t-phase HfO$_{2}$ (space group P42/nmc) with 6.25 cation% Al and 6.25 cation% Nb, coherent with the (001) plane of the polar phase at -2% biaxial strain, in its own most stable orientation, one SQS supercell (Hf$_{28}$Al$_{2}$Nb$_{2}$O$_{64}$) / HSE06 on r2SCAN+rVV10 geometries (remark: not checked against measurements; the tetragonal cell is distorted, and is tetragonal only on average) / theoretical band gap (counting any defect levels) 4.91 eV
polar orthorhombic (Pca21) Hf0.5Zr0.5O2 with Lu on 3.12% of the cation sites and Ta on 3.12% of the cation sites, stress-free, one quasi-random Hf15Zr15LuTaO64 cell / HSE06 (remark: not checked against measurements) / theoretical band gap (counting any defect levels) 5.39 eV
Ca,O-codoped wurtzite Al$_{0.67}$Sc$_{0.33}$N with 2.08% of the cation sites occupied by Ca and 2.08% of the anion sites by O, zero stress, one Al$_{31}$Sc$_{16}$CaN$_{47}$O special quasirandom structure (SQS) / GGA-PBEsol (remark: the same calculation in HSE06 missed its lab check) / theoretical band gap (counting any defect levels) 3.25 eV
polar orthorhombic (Pca21) Hf0.5Zr0.5O2 with Ba on 3.12% of the cation sites and compensating vacancies on 1.56% of the O sites, stress-free, one quasi-random Zr16Hf15BaO63 cell / r2SCAN+rVV10 (remark: not checked against measurements) / theoretical band gap (counting any defect levels) 4.32 eV
Mg/Si co-substituted wurtzite GaN with cation-site fractions of 8.33% Mg and 8.33% Si, (0001) growth plane, -2% biaxial strain, disorder represented by a single quasi-random Ga$_{40}$Mg$_{4}$Si$_{4}$N$_{48}$ supercell / LDA (remark: the same calculation in HSE06 missed its lab check) / theoretical band gap (counting any defect levels) 2.03 eV
wurtzite GaN with 16.7% Gd on the cation sublattice, (0001) growth plane, +2% biaxial strain, disorder represented by a single quasi-random Ga$_{40}$Gd$_{8}$N$_{48}$ supercell / HSE06 on r2SCAN+rVV10 geometries (remark: this method missed its lab check; 4f levels left out) / theoretical band gap (counting any defect levels) 2.81 eV
polar orthorhombic (Pca21) ZrO2 with Ta on 3.12% of the cation sites and N on 1.56% of the anion sites, stress-free, one quasi-random Zr31TaO63N cell / HSE06 (remark: not checked against measurements) / theoretical band gap (counting any defect levels) 4.98 eV
perovskite-phase SrTiO$_{3}$ with Ca occupying 4 of the Sr sites in 8 formula units, one quasi-random cell, (001) film at +2% biaxial strain, space group Pm / HSE06 on r2SCAN+rVV10 geometries (remark: not checked against measurements; for one orientation of the dopants) / theoretical band gap 3.83 eV
charge-compensated La/Ti co-doped polar orthorhombic ZrO$_{2}$ (Pca2_1) with La on 6.25% and Ti on 3.12% of cation sites and vacancies on 1.56% of O sites, zero stress, one Zr$_{29}$La$_{2}$TiO$_{63}$ special quasirandom structure (SQS) / HSE06 on r2SCAN+rVV10 geometries (remark: not checked against measurements) / theoretical band gap (counting any defect levels) 4.67 eV
a (111) superlattice of perovskite SrTiO3 and BaZrO3, 3 and 1 cation planes in turn, stress-free, space group R3 / r2SCAN+rVV10 (remark: not checked against measurements) / theoretical band gap 2.59 eV
wurtzite Al$_{0.67}$Sc$_{0.33}$N with 16.7% B on the cation sublattice, (0001) growth plane, -3% biaxial strain, disorder represented by a single quasi-random Al$_{24}$Sc$_{16}$B$_{8}$N$_{48}$ supercell / r²SCAN (remark: the same calculation in HSE06 missed its lab check) / theoretical band gap (counting any defect levels) 2.61 eV
tetragonal ZrO$_{2}$ in P42/nmc with Ge at 3.12% of the cation sites and uncompensated O vacancies at 1.56% of the O sites, zero stress, one Zr$_{31}$GeO$_{63}$ special quasirandom structure (SQS) / HSE06 on r2SCAN+rVV10 geometries (remark: not checked against measurements) / theoretical band gap (counting any defect levels) 3.93 eV
ZrO$_{2}$:Si (polar orthorhombic, Pca2_1) with Si on 6.25% of cation sites and 3.12% of O sites vacant, the vacancies uncompensated, zero stress, one Zr$_{30}$Si$_{2}$O$_{62}$ special quasirandom structure (SQS) / r²SCAN (remark: not checked against measurements) / theoretical band gap (counting any defect levels) 1.41 eV
180°-twisted heterobilayer of SnS$_{2}$ atop ZrS$_{2}$ with the stacking sequence AbC AcB, site order bottom to top, uppercase = anion, coherently strained layers / rev-vdW-DF2 with spin-orbit coupling (remark: not checked against measurements) / theoretical band gap 1.09 eV
monoclinic Hf$_{0.5}$Zr$_{0.5}$O$_{2}$, space group P21/c, doped with lead (6.25% of cation sites) and containing 3.12% compensating oxygen vacancies, zero stress, one Hf$_{15}$Zr$_{15}$Pb$_{2}$O$_{62}$ special quasirandom structure (SQS) / HSE06 on r2SCAN+rVV10 geometries (remark: not checked against measurements) / theoretical band gap (counting any defect levels) 4.05 eV
P21/c Hf$_{0.5}$Zr$_{0.5}$O$_{2}$, coherent with the (011) plane of the polar phase at +2% biaxial strain, in its own most stable orientation, one SQS supercell (Hf$_{16}$Zr$_{16}$O$_{64}$) / HSE06 on r2SCAN+rVV10 geometries (remark: not checked against measurements) / theoretical band gap 5.65 eV
wurtzite GaN with Mg on 16.7% of the cation sites and Ti on 16.7% of the cation sites, stress-free, one quasi-random Ga32Mg8Ti8N48 cell / HSE06 on r2SCAN+rVV10 geometries (remark: this method missed its lab check) / theoretical band gap (counting any defect levels) 2.75 eV
charge-compensated Al/Ti co-doped polar orthorhombic HfO$_{2}$ (Pca2_1) with Al on 12.5% and Ti on 6.25% of cation sites and vacancies on 3.12% of O sites, zero stress, one Hf$_{26}$Al$_{4}$Ti$_{2}$O$_{62}$ special quasirandom structure (SQS) / HSE06 on r2SCAN+rVV10 geometries (remark: not checked against measurements; the polar phase is strongly distorted) / theoretical band gap (counting any defect levels) 4.49 eV
t-phase Hf$_{0.5}$Zr$_{0.5}$O$_{2}$ (P42/nmc) with 12.5% Al (cation-site basis) and 3.12% compensating O vacancies (O-site basis), coherent with the (001) plane of the polar phase at -2% biaxial strain, in its own most stable orientation, one SQS supercell (Hf$_{14}$Zr$_{14}$Al$_{4}$O$_{62}$) / HSE06 on r2SCAN+rVV10 geometries (remark: not checked against measurements; the tetragonal cell is distorted, and is tetragonal only on average) / theoretical band gap (counting any defect levels) 5.46 eV
layered Ruddlesden-Popper perovskite Ba$_{2}$HfO$_{4}$, epitaxial (001) film, +2% in-plane biaxial strain, I4/mmm symmetry / HSE06 on r2SCAN+rVV10 geometries (remark: not checked against measurements; functionals give different space groups) / theoretical band gap 4.91 eV
(La, Al) co-substituted perovskite SrTiO$_{3}$ (1 La on Sr sites and 1 Al on Ti sites per 4 formula units), (111) epilayer, 0% biaxial strain, most stable atomic arrangement identified, sp. gr. P1 / HSE06 on r2SCAN+rVV10 geometries (remark: not checked against measurements; for one orientation of the dopants) / theoretical band gap 3.50 eV
vacancy-compensated Ca-doped Pca2₁ Hf$_{0.5}$Zr$_{0.5}$O$_{2}$, Ca on 3.12% of cation sites and vacancies on 1.56% of O sites, -2% biaxially strained (111) film, disorder represented by a single Zr$_{16}$Hf$_{15}$CaO$_{63}$ SQS, concerted polarization flip along the tetragonal pathway / HSE06 on r2SCAN+rVV10 geometries (remark: the tetragonal structure is distorted) / theoretical band gap (at the transition state) 5.40 eV
wurtzite ZnO alloyed with Mg at 50% of cation sites, with Mg filling contiguous (0001) planes in turn, unstrained Zn$_{24}$Mg$_{24}$O$_{48}$ supercell / r2SCAN+rVV10 (remark: the same calculation in HSE06 missed its lab check) / theoretical band gap (counting any defect levels) 2.10 eV
P21/c Hf$_{0.5}$Zr$_{0.5}$O$_{2}$ with 12.5% of the cations replaced by C, zero stress, one Hf$_{14}$Zr$_{14}$C$_{4}$O$_{64}$ special quasirandom structure (SQS) / HSE06 on r2SCAN+rVV10 geometries (remark: not checked against measurements) / theoretical band gap (counting any defect levels) 4.26 eV
t-phase HfO$_{2}$ (P42/nmc) with 6.25% Y (cation-site basis) and 1.56% compensating O vacancies (O-site basis), coherent with the (001) plane of the polar phase at -2% biaxial strain, in its own most stable orientation, one SQS supercell (Hf$_{30}$Y$_{2}$O$_{63}$) / r²SCAN (remark: not checked against measurements) / theoretical band gap (counting any defect levels) 4.89 eV
wurtzite GaN with Sc on 25% of the cation sites, (0001) film at -2% biaxial strain, one quasi-random Ga36Sc12N48 cell / HSE06 on r2SCAN+rVV10 geometries (remark: this method missed its lab check) / theoretical band gap (counting any defect levels) 3.89 eV
vacancy-compensated Gd-doped Pca2₁ ZrO$_{2}$, Gd on 6.25% of cation sites and vacancies on 1.56% of O sites, -1% biaxially strained (111) film, disorder represented by a single Zr$_{30}$Gd$_{2}$O$_{63}$ SQS, concerted polarization flip along the tetragonal pathway / HSE06 on r2SCAN+rVV10 geometries (remark: 4f levels left out) / theoretical band gap (at the transition state) 5.28 eV
Zn/Si co-substituted GaN in the layered hexagonal phase, kept flat, with cation-site fractions of 12.5% and 12.5%, respectively, zero stress, one Ga$_{36}$Zn$_{6}$Si$_{6}$N$_{48}$ special quasirandom structure (SQS) / HSE06 on r2SCAN+rVV10 geometries (remark: this method missed its lab check) / theoretical band gap (counting any defect levels) 2.39 eV
Sn-doped tetragonal ZrO$_{2}$ (P42/nmc) with 25% of the cation sites substituted, zero stress, one Zr$_{24}$Sn$_{8}$O$_{64}$ special quasirandom structure (SQS) / r2SCAN+rVV10 (remark: not checked against measurements; the tetragonal cell is distorted, and is tetragonal only on average) / theoretical band gap (counting any defect levels) 4.03 eV
charge-compensated La/Sc co-doped polar orthorhombic Hf$_{0.5}$Zr$_{0.5}$O$_{2}$ (Pca2_1) with La on 6.25% and Sc on 6.25% of cation sites and vacancies on 3.12% of O sites, zero stress, one Hf$_{14}$Zr$_{14}$La$_{2}$Sc$_{2}$O$_{62}$ special quasirandom structure (SQS) / HSE06 on r2SCAN+rVV10 geometries (remark: not checked against measurements; the polar phase is strongly distorted) / theoretical band gap (counting any defect levels) 5.38 eV
t-phase Hf$_{0.5}$Zr$_{0.5}$O$_{2}$ (space group P42/nmc) with 6.25 cation% Ga and 6.25 cation% Ta, zero stress, one Hf$_{14}$Zr$_{14}$Ga$_{2}$Ta$_{2}$O$_{64}$ special quasirandom structure (SQS) / HSE06 (remark: not checked against measurements; the tetragonal cell is distorted, and is tetragonal only on average) / theoretical band gap (counting any defect levels) 5.55 eV
a (001) superlattice of rutile TiO2 and SnO2, 2 and 2 cation planes in turn, stress-free, space group P-421m / GGA-PBEsol (remark: not checked against measurements) / theoretical band gap 1.74 eV